DFT results

| Compound | Symmetry | System | Functional | Remark | E_surf [J m⁻²] |
|---|---|---|---|---|---|
| HfSnO4 | Cmmm | (100) facet, 6.7 Å slab | PBEsol | doubtful: it includes the strain energy of another functional's geometry | 0.91 |
| LaScTe | P4/nmm | (100) facet, 8.9 Å slab | PBE | - | 0.81 |
| Li4NH | I41/a | (001) surface, 7.4 Å film | WC | doubtful: it includes the strain energy of another functional's geometry | 0.86 |
| Pb6S5Se | P-3m1 | (10-10) surface, 7.4 Å film | PBE | - | 0.33 |